Simulation summary

Compound  Space group  System  Functional  Remark  Ionization potential [eV]
Ga1 In1 O4 Zn1 (11-20) surface  No. 160  5.0 Å slab  PBE+D3  -  5.80
O2 Pt1 Zn1  No. 129  two-dimensional (2D) nanosheet, 3-layer stack  GGA-PBE  -  5.74
ZrSiC2  P3m1  (11-20) surface, 8.2 Å film  HSE06@PBE  doubtful: the cells may differ in a second way, such as a distortion that only some of them made, so their differences needn't come from the stated change  3.85
S1 Se1 Sn1  No. 186  two-dimensional (2D) nanosheet, 2-layer stack  LDA+SOC  doubtful  6.38